Computed values

Calculations on cubic BIr6Y2 (space group Fm-3m) with DFT-r2SCAN yield a calculated band gap of 0.00 eV. With r2SCAN+U, we obtain for cubic Ga2MnO4 (space group Fd-3m) a calculated band gap of 2.27 eV. Calculations on orthorhombic Al24LuN32Sc7 (space group Cmm2) with r2SCANh yield a calculated band gap of 4.02 eV. Calculations on triclinic Ca12O32RuV7 (space group P1) with DFT-HSE06 yield a calculated band gap of 2.33 eV.